DFT results

* bare Rh(111), reaction [C6H6N]* + Ru(tmm)(CO)3 → [C6H6N]Ru(tmm)(CO)2* + CO (Ru(tmm)(CO)3 = tricarbonyl(trimethylenemethane)ruthenium) at a full inhibitor layer of aniline (bound by aniline → C6H6N* + ½ H2; 3.0 per nm²), 0.99 nm² cell: rev-vdW-DF2//r2SCAN+rVV10 (remark: not checked against measurements; its electronic state is in doubt; r2SCAN+rVV10's magnetism here may be an artefact) reaction energy with the products still adsorbed, referenced to the separated reactants 0.37 eV, reaction energy between isolated reactants and isolated products 0.70 eV
* O-precovered W(110) (θ = 0.5 ML, threefold hollows, 2×1 structure), reaction [C2H6N]* + HfCl4 → Cl* + [C2H6N]HfCl3* at a full inhibitor layer of (dimethylamino)trimethylsilane (bound by SiMe3(NMe2) → SiC3H9* + C2H6N*; 1.2 per nm²), simulation cell cross-section 1.70 nm²: r2SCAN+rVV10 (remark: an unconfirmed saddle; other bonds change too) r‡(Hf–N) for the reacting atoms 3.20 angstrom, r‡(Hf–Cl) for the reacting atoms 2.36 angstrom, r‡(Cl–W) for the reacting atoms 3.83 angstrom
* clean ruthenium (0001) surface, reaction Ru(EtCp)2 → C14H17Ru* + H* (by C-H scission; Ru(EtCp)2 = bis(ethylcyclopentadienyl)ruthenium) at a full inhibitor layer of CF3C2H4SH (bound by CF3C2H4SH → C3H4SF3* + ½ H2; 5.7 per nm²), less one molecule per cell,, at a gas pressure of 10 Pa, in a 1.57 nm² simulation cell: transition-state theory on optB88-vdW//r2SCAN+rVV10 (remark: not checked against measurements; the reference layer relaxed to a lower form; with estimated vibrations) Arrhenius activation energy for reaction from the adsorbed state (250 °C) 1.56 eV, log10(k/s⁻¹) from the adsorbed state at 250 °C -2.2, log10 k_r (reverse reaction, k_r in s⁻¹) at 250 °C 9.5, log10 of the reaction probability at 250 °C -12.4
* TiN(111) with a full monolayer of O at the next-layer N lattice sites and 1/3 ML H bonded to O, reaction O-H* + Hf(MeCp)2Me(OMe) → O-Hf(MeCp)2(OMe)* + CH4 (Hf(MeCp)2Me(OMe) = methoxo(methyl)bis(methylcyclopentadienyl)hafnium), simulation cell cross-section 1.62 nm²: r2SCAN+rVV10 (remark: not checked against measurements) reaction energy with the products still adsorbed, referenced to the separated reactants -2.04 eV, reaction energy between isolated reactants and isolated products -1.80 eV, reaction energy for desorption of the gaseous product 0.24 eV
* wz-CoO(0001) with 5.7 bridging OH nm⁻², as a model of the native oxide on cobalt, bis(ethylcyclopentadienyl)ruthenium adsorbed on a full inhibitor layer of (dimethylamino)trimethylsilane (bound by SiMe3(NMe2) + H* → SiC3H9* + C2H7N; 2.8 per nm²), less one molecule per cell,, at a gas pressure of 10 Pa, in a 1.40 nm² simulation cell: transition-state theory on r2SCAN+rVV10 (remark: not checked against measurements; with estimated vibrations) log10(θ) at adsorption-desorption equilibrium for the intact molecule, 250 °C, reactions ignored -5.3
* wurtzite ZnO(0001) surface hydroxylated with 5.6 OH/nm² at bridging sites, reaction HfCl4 → HfCl3* + Cl* at a full inhibitor layer of butanethiol (bound by BuSH + OH* → C4H9S* + H2O; 5.5 per nm²), less one molecule per cell,, at a gas pressure of 10 Pa, in a 1.44 nm² simulation cell: transition-state theory on r2SCAN+rVV10 (remark: not checked against measurements; from a constrained structure, not a true saddle; the polar slab has an unscreened field; the top may be a constrained point on the way into the layer; the top of the way in, as none of the reaction's own was located; with estimated vibrations) log10(A / s⁻¹) for the reaction from the adsorbed state at 250 °C 13.1, log10(k/s⁻¹) from the adsorbed state at 250 °C 2.0
* a-HfO2 (6.7 OH/nm²), H2O adsorbed on a full inhibitor layer of ethanethiol (bound by EtSH + OH* → C2H5S* + H2O; 3.3 per nm²), simulation cell cross-section 1.19 nm²: transition-state theory on HSE06-D3(BJ)//r2SCAN+rVV10 (remark: r2SCAN+rVV10 missed its lab check on layers' densities and losses; one patch of a glass that a learned potential made; the reference surface relaxed to a lower form) Arrhenius E_a for molecular desorption at 250 °C 0.49 eV, log10 of the first-order rate constant for molecular desorption in s⁻¹ at 150 °C 10.1, log10 of the first-order rate constant for molecular desorption in s⁻¹ at 250 °C 11.2, log10 of the first-order rate constant for molecular desorption in s⁻¹ at 350 °C 12.0, log10 of the first-order rate constant for molecular desorption in s⁻¹ at 450 °C 12.5
* a-SiO2 (4.1 OH/nm²), reaction O-H* + Ni(dmap)2 → O-Ni(dmap)* + Hdmap (Ni(dmap)2 = bis(1-dimethylamino-2-propoxo)nickel) at a full inhibitor layer of (dimethylamino)trimethylsilane (bound by SiMe3(NMe2) + H* → SiC3H9* + C2H7N; 2.8 per nm²), simulation cell cross-section 1.45 nm²: HSE06-D3(BJ)//r2SCAN+rVV10 (remark: not checked against measurements; crowded by its periodic images; from a constrained structure, not a true saddle; its electronic state is in doubt; one patch of a glass that a learned potential made; the slab has a lower form) surface reaction barrier starting from the adsorbed state 2.88 eV
* amorphous WO3 slab with a surface OH density of 4.1 per nm², modeling the native oxide on tungsten, reaction Mo(PhEt)2 → C16H19Mo* + H* (by C-H scission; Mo(PhEt)2 = bis(ethylbenzene)molybdenum), simulation cell cross-section 1.46 nm²: HSE06-D3(BJ)//r2SCAN+rVV10 (remark: not checked against measurements; its electronic state is in doubt; one patch of a glass that a learned potential made) reaction energy with the products still adsorbed, referenced to the separated reactants -0.05 eV
* H-terminated Si(100)-(2×1) (one H per dimer atom) vs. a-SiO2 (4.1 OH/nm²), initial uptake of tetraisopropoxohafnium with no inhibitor, p_precursor = 10 Pa: transition-state theory on HSE06-D3(BJ)//r2SCAN+rVV10 (no better than guessing on published processes) (remark: r2SCAN+rVV10 missed its lab check on sticking probabilities; first steps on ideal surfaces, not a film's selectivity; one patch of a glass that a learned potential made; the slab has a lower form; this approach missed its lab check on selectivity) base-10 logarithm of the ratio of uptake rates on H-passivated Si versus SiO2 at 150 °C -9.2, base-10 logarithm of the ratio of uptake rates on H-passivated Si versus SiO2 at 250 °C -8.8, base-10 logarithm of the ratio of uptake rates on H-passivated Si versus SiO2 at 350 °C -8.4
* clean iridium (111) surface, reaction Ru(EtCp)2 → Ru(EtCp)* + EtCp* (Ru(EtCp)2 = bis(ethylcyclopentadienyl)ruthenium), simulation cell cross-section 1.02 nm²: optB88-vdW//r2SCAN+rVV10 (remark: r2SCAN+rVV10 missed its lab check on barriers; a higher saddle may lie on the way; crowded by its periodic images) apparent barrier (transition state vs. separated reactants) -1.94 eV
* hydroxylated hexagonal La2O3(0001) (10.0 OH/nm²), reaction O-H* + HfCl4 → O-HfCl3* + HCl at a full inhibitor layer of aniline (bound by aniline + OH* → C6H6N* + H2O; 3.3 per nm²), less one molecule per cell,, simulation cell cross-section 1.20 nm²: r2SCAN+rVV10 (remark: not checked against measurements; the slab has a lower form; the surface has many forms, and lower ones may exist) reaction energy between isolated reactants and isolated products -1.47 eV
* clean tantalum (110) surface, MoCl5 adsorbed on a full inhibitor layer of aniline (bound by aniline → C6H6N* + ½ H2; 2.4 per nm²), less one molecule per cell,, at a gas pressure of 10 Pa, in a 1.23 nm² simulation cell: transition-state theory on rev-vdW-DF2//r2SCAN+rVV10 (remark: not checked against measurements; with estimated vibrations) log10(θ) at adsorption-desorption equilibrium for the intact molecule, 400 °C, reactions ignored 0.0
* a-Al2O3 (7.2 OH/nm²), reaction C8H17S* + H2 → OctSH + H* at a full inhibitor layer of 1-octanethiol (bound by OctSH + OH* → C8H17S* + H2O; 4.5 per nm²), at a gas pressure of 10 Pa, in a 1.11 nm² simulation cell: transition-state theory on ωB97M-V//r2SCAN+rVV10 (remark: r2SCAN+rVV10 missed its lab check on layers' densities and losses; one patch of a glass that a learned potential made; the slab has a lower form) Arrhenius activation energy for reaction from the adsorbed state (250 °C) 1.67 eV, log10(k/s⁻¹) from the adsorbed state at 250 °C -4.6, log10 k_r (reverse reaction, k_r in s⁻¹) at 250 °C 4.2, E_a,des of the gaseous product at 250 °C (Arrhenius) 1.04 eV, log10[k_des(product) (s⁻¹)] at 250 °C 9.3, log10 of the reaction probability at 250 °C -18.5
* Ge(100)-(2×1):H with one H per dimer atom, reaction PH2(tBu) → PH(tBu)* + H* (PH2(tBu) = (tert-butyl)phosphine), simulation cell cross-section 1.28 nm²: r2SCAN+rVV10 P-Ge distance of the bond formed in the reaction, in the product geometry 2.34 angstrom, H-Ge distance of the bond formed in the reaction, in the product geometry 1.53 angstrom
* amorphous MoO3 with 4.1 OH per nm² (a model of molybdenum's native oxide), carrying the product of Ru(dmbd)(CO)3 → Ru(dmbd)(CO)2* + CO, H2 adsorbed, at a gas pressure of 10 Pa, in a 1.46 nm² simulation cell: transition-state theory on optB88-vdW//r2SCAN+rVV10 (remark: not checked against measurements; one patch of a glass that a learned potential made; the precursor's own reaction is doubtful) log10(θ) at adsorption-desorption equilibrium for the intact molecule, 250 °C, reactions ignored -11.8
* rutile SnO2(110), hydroxylated (terminal OH: 4.7 nm⁻², bridging OH: 4.7 nm⁻²), bis(ethylcyclopentadienyl)ruthenium adsorbed on a full inhibitor layer of (dimethylamino)trimethylsilane (bound by SiMe3(NMe2) + H* → SiC3H9* + C2H7N; 2.3 per nm²), less one molecule per cell,, at a gas pressure of 10 Pa, in a 1.29 nm² simulation cell: transition-state theory on HSE06-D3(BJ)//r2SCAN+rVV10 (remark: not checked against measurements; sensitive to the slab's thickness; with estimated vibrations) log10(θ) at adsorption-desorption equilibrium for the intact molecule, 250 °C, reactions ignored -5.4
* amorphous Si3N4 with 4.3 NH2 and 4.3 NH per nm², carrying the product of N-H* + Ru(EtCp)(NC4H4) → N-Ru(EtCp)* + pyrrole, reaction Ru(EtCp)* + H2 → RuH* + EtCpH, simulation cell cross-section 1.16 nm²: ωB97M-V//r2SCAN+rVV10 (remark: not checked against measurements; its edge-sharing tetrahedra may be unusually reactive; one patch of a glass that a learned potential made; the precursor's own reaction is doubtful; the slab has a lower form) reaction energy with the products still adsorbed, referenced to the separated reactants 0.66 eV, reaction energy between isolated reactants and isolated products 3.00 eV, E(separated products) − E(separated reactants), with the surface annealed 2.78 eV, reaction energy for desorption of the gaseous product 2.34 eV
* disordered RuO2 layer on Ru(0001), with 3.8 OH per nm² (a model of ruthenium's native oxide), reaction C5H7O2* + H2O → Hacac + OH* at a full inhibitor layer of acetylacetone (enol) (bound by Hacac + OH* → C5H7O2* + H2O; 2.5 per nm²), 1.57 nm² cell, gas at 10 Pa: transition-state theory on r2SCAN+rVV10 (remark: this method missed its lab check on layers' densities and losses; a higher saddle may lie on the way; a structure isn't fully relaxed; an unconfirmed saddle; its electronic state is in doubt; one patch of a glass that a learned potential made; the loss may only thin the layer; the saddle covers only an earlier part of the step) log₁₀ of the net reaction rate per surface site (s⁻¹) at 150 °C, side reactions ignored -1.6, log₁₀ of the net reaction rate per surface site (s⁻¹) at 250 °C, side reactions ignored 1.2, log₁₀ of the net reaction rate per surface site (s⁻¹) at 350 °C, side reactions ignored 1.7, log₁₀ of the net reaction rate per surface site (s⁻¹) at 450 °C, side reactions ignored 1.8
* AlN(0001), with NH2 on three in four of the top Al atoms and NH3 on the rest, carrying the product of RuCpEt(CO)2 → Ru(C5H5)Et(CO)* + CO, H2 adsorbed, simulation cell cross-section 1.00 nm²: rev-vdW-DF2//r2SCAN+rVV10 (remark: not checked against measurements; the polar slab has an unscreened field; the precursor's own reaction is doubtful) molecular adsorption energy (negative if bound) -0.10 eV
* a-InGaZnO4 (6.9 OH/nm²), reaction O-H* + Ru(PhEt)(Et-chd) → O-Ru(PhEt)(Et-chd·H)* (Ru(PhEt)(Et-chd) = (1-ethyl-1,4-cyclohexadiene)(ethylbenzene)ruthenium), simulation cell cross-section 1.16 nm²: rev-vdW-DF2//r2SCAN+rVV10 (remark: not checked against measurements; one patch of a glass that a learned potential made; the slab has a lower form) reaction energy with the products still adsorbed, referenced to the separated reactants -0.72 eV
* Si0.5Ge0.5(100) with Si-OH and Ge-H on every dimer, zigzagging between the two sides of the row, reaction Mo(CO)6 → Mo(CO)5* + CO, at a gas pressure of 10 Pa, in a 1.22 nm² simulation cell: transition-state theory on ωB97M-V//r2SCAN+rVV10 (remark: r2SCAN+rVV10 missed its lab check on sticking probabilities; one random arrangement of the alloy) log₁₀ of the net reaction rate per surface site (s⁻¹) at 150 °C, side reactions ignored -9.2, log₁₀ of the net reaction rate per surface site (s⁻¹) at 250 °C, side reactions ignored -7.5, log₁₀ of the net reaction rate per surface site (s⁻¹) at 350 °C, side reactions ignored -6.3, log₁₀ of the net reaction rate per surface site (s⁻¹) at 450 °C, side reactions ignored -5.5
* clean molybdenum (110) surface, reaction [C6H17N2Si]* + Ru(tmm)(CO)3 → [C6H17N2Si]Ru(tmm)(CO)2* + CO (Ru(tmm)(CO)3 = tricarbonyl(trimethylenemethane)ruthenium) at a full inhibitor layer of bis(dimethylamino)dimethylsilane (bound by SiMe2(NMe2)2 → SiC6H17N2* + ½ H2; 2.0 per nm²), at a gas pressure of 10 Pa, in a 1.54 nm² simulation cell: transition-state theory on rev-vdW-DF2//r2SCAN+rVV10 (remark: not checked against measurements; an upper limit; from a constrained structure, not a true saddle; the true top may be higher; with estimated vibrations) log10(k/s⁻¹) from the adsorbed state at 250 °C -6.2
* clean cobalt (0001) surface, (1-ethyl-1,4-cyclohexadiene)(ethylbenzene)ruthenium adsorbed, simulation cell cross-section 1.47 nm²: r2SCAN+rVV10 (remark: the adsorbed molecule has a nearly broken bond) adsorption-induced change in cell dipole moment, positive with the positive end outward 1.16 e Å, ΔΦ_ads -1.42 eV, zero-point vibrational energy correction to E_ads -0.18 eV, entropy change on adsorption (harmonic approximation, 250 °C, 1 bar) -201 J/(mol K)